| compound | symmetry | system | theory | result |
|---|---|---|---|---|
| 10H-ZnS | P63mc | +3% uniaxial strain along [0001] | PET-MAD-S 1.6 (machine-learned potential) | elastic strain energy 6.194 meV atom⁻¹; axial stress under uniaxial loading (tensile positive) 3.463 GPa |
| Al4PAs3 | Amm2, orthorhombic | under biaxial strain of -1.6% in the (001) plane | MACE-MPA-0 (machine-learned potential) | elastic strain energy 3.662 meV atom⁻¹; mean in-plane stress σ_∥ (positive = tensile) -1.616 GPa |